Calculated properties

According to r²SCAN ΔSCF on r²SCAN+rVV10 geometries, an F atom (bonded to Si of the surface; one of 2 alike) of reacted SF4 (split into F2S (with no bond to the surface) and 2 × F (on Si)) on Si(100)-(2×1):H,OH with one of each on every dimer and all OH along the same edge of the row (surface coverage 0.85 nm⁻²) (remark: not checked against measurements; the surface is metastable, as it has a lower form; other products may be lower) has a F 1s core-level shift vs. the mean of the 4 F atoms bonded to S in gas-phase SF₄ of -3.59 eV, an initial-state contribution to the F 1s XPS shift relative to F bonded to S in the isolated SF₄ molecule, averaged over 4 such atoms of -1.72 eV and a screening-induced part of the F 1s core-level shift relative to the average of 4 F atoms bonded to S in free SF₄ molecules of -1.87 eV.